Formula	Space group	Method	Result
Ta2TlNaO7	Imma, No. 74	G0W0@r2SCAN	bandgap calculated with G0W0 2.77 eV
CdPbI4	Pnma, No. 62	r2SCAN+rVV10	shear elastic modulus 4 GPa; elastic modulus 11 GPa
Y2Se3	Pnma, No. 62	r2SCAN+rVV10	volume 24.4 Å³ per atom
GaPt3Ge5	P3m1, No. 156	r2SCAN meta-GGA	volume 17.9 Å³ per atom
IrSr3O6	P-31c, No. 163	r2SCAN meta-GGA	shear elastic modulus 35 GPa; elastic modulus 94 GPa
In3CsBr6(011) surface	Pnnm, No. 58	r2SCAN+rVV10	surface energy 0.16 J/m²
CuNa2SbS4	I-4, No. 82	r2SCAN meta-GGA	crystallographic density Dx 3.08 g cm⁻³; signed distance to the hull of all other phases (positive above) 34 meV per atom; crystal binding energy relative to isolated atoms 3.26 eV atom⁻¹
Al4Cu4Si7Se18	C2, No. 5	HSE06 hybrid DFT	theoretical band gap Eg 1.98 eV